Simulation summary

## Ni₂PdPtSi₄ in No. 6, under biaxial strain of +2.4% in the (010) plane
MACE-MPA-0 (machine-learned potential) results
elastic strain energy: 7.963 meV atom⁻¹
⟨σ_∥⟩ (tension positive): 3.964 GPa

## Al₂YLaO₆ in No. 155, under biaxial strain of +0.75% in the (10-10) plane
DFT-PBE results
remark: doubtful: the cells may differ in a second way, such as a distortion that only some of them made, so their differences needn't come from the stated change
elastic strain energy: 0.127 meV atom⁻¹
⟨σ_∥⟩ (tension positive): 2.366 GPa

## WMoS2Se2, sheet, +0.8% biaxial strain in its plane
DFT-PBE results
elastic strain energy: 1.829 meV atom⁻¹
average in-plane stress (tensile positive): 1.178 N/m

## Pd5PtGe3 in Amm2, +3% biaxial strain in the (001) plane
PET-OMAD-S (machine-learned potential) results
elastic strain energy: 11.36 meV atom⁻¹
⟨σ_∥⟩ (tension positive): 3.924 GPa

## hydrophilite (CaCl₂), under biaxial strain of -2% in the (100) plane
DFT-PBEsol results
elastic strain energy: 2.896 meV atom⁻¹
⟨σ_∥⟩ (tension positive): -0.790 GPa

## HgBr₂ in No. 137, under biaxial strain of -1% in the (001) plane
DFT (LDA) results
elastic strain energy: 0.326 meV atom⁻¹
⟨σ_∥⟩ (tension positive): -0.172 GPa

## Li2TaNbO6 in Amm2, +1.5% biaxial strain in the (100) plane
PET-OMat-S (machine-learned potential) results
elastic strain energy: 2.151 meV atom⁻¹
⟨σ_∥⟩ (tension positive): 1.562 GPa

## BiNi₂Y₂Sb in No. 160, under biaxial strain of +1.5% in the (0001) plane
DFT-PBEsol results
elastic strain energy: 4.895 meV atom⁻¹
⟨σ_∥⟩ (tension positive): 2.519 GPa

## Ge7Si in P3m1, +1% biaxial strain in the (0001) plane, other dimensions held
MACE-MPA-0 (machine-learned potential) results
elastic strain energy: 2.629 meV atom⁻¹
⟨σ_∥⟩ (tension positive): 1.776 GPa

## Sn5SiGe6 in P31m, +3% shear strain between [1-100] and [11-20]
DFT-PBE results
elastic strain energy: 2.643 meV atom⁻¹
σ_shear: 0.942 GPa

## CdSnSb2 in P3m1, +1% uniaxial strain along [0001]
SevenNet-0 (machine-learned potential) results
elastic strain energy: 0.344 meV atom⁻¹
uniaxial stress σ (positive in tension): 0.306 GPa

## Si₇C₃ in No. 160, under biaxial strain of -0.75% in the (0001) plane
DFT-PBE results
remark: doubtful
elastic strain energy: 1.117 meV atom⁻¹

## TiGeSiO₆ in No. 3, uniaxial strain ε = -3% along [010]
DFT-PBEsol results
elastic strain energy: 2.798 meV atom⁻¹
uniaxial stress σ (positive in tension): -1.678 GPa

## VTi₃O₆ in No. 6, uniaxial strain ε = -2% along [010]
PET-OMat-S (machine-learned potential) results
remark: doubtful: it relaxed to a cell whose proportions differ from the given one's by over 8%
elastic strain energy: 2.937 meV atom⁻¹
uniaxial stress σ (positive in tension): -4.034 GPa

## Zn₃Mg₅O₈ in No. 160, under biaxial strain of -1% in the (0001) plane
SevenNet-0 (machine-learned potential) results
elastic strain energy: 2.093 meV atom⁻¹
⟨σ_∥⟩ (tension positive): -3.439 GPa

## ZrMnO₃ in No. 148, uniaxial strain ε = +1.6% along [1-100]
rigid-ion Morse (force field) results
elastic strain energy: 1.888 meV atom⁻¹
uniaxial stress σ (positive in tension): 2.992 GPa

## SnCu₂S₃ in No. 9, under biaxial strain of -1.2% in the (001) plane
WC results
elastic strain energy: 2.411 meV atom⁻¹
⟨σ_∥⟩ (tension positive): -1.635 GPa

## Sn₂GeSi in No. 115, uniaxial strain ε = +1% along [110]
DFT-PBEsol results
elastic strain energy: 0.506 meV atom⁻¹
uniaxial stress σ (positive in tension): 0.665 GPa

## NbTaN₂ in No. 189, +4.5% [1-100]/[0001] shear strain
SevenNet-0 (machine-learned potential) results
elastic strain energy: 10.06 meV atom⁻¹
σ_shear: 6.421 GPa

## Co6PdGaN2 in P4/mmm, +4.5% shear strain between [110] and [001]
MACE-MPA-0 (machine-learned potential) results
elastic strain energy: 4.111 meV atom⁻¹
σ_shear: 2.841 GPa

## Sn2SSe, sheet, -1.2% uniaxial strain along a shortest lattice vector
PET-OMAD-S (machine-learned potential) results
elastic strain energy: 0.436 meV atom⁻¹
uniaxial stress as force per unit width (positive for tension): -0.272 N/m

## high quartz (SiO₂), uniaxial strain ε = -1% along [11-20]
DFT-PBE results
elastic strain energy: 0.593 meV atom⁻¹
uniaxial stress σ (positive in tension): -1.232 GPa

## Sr2ScTaO6 in C2/c, +1.5% biaxial strain in the (001) plane, other dimensions held
MACE-MPA-0 (machine-learned potential) results
elastic strain energy: 6.148 meV atom⁻¹
⟨σ_∥⟩ (tension positive): 4.728 GPa

## Cu3AgBr4 in P-43m, -2% biaxial strain in the (001) plane
GFN1-xTB (tight binding) results
elastic strain energy: 2.024 meV atom⁻¹
⟨σ_∥⟩ (tension positive): -0.619 GPa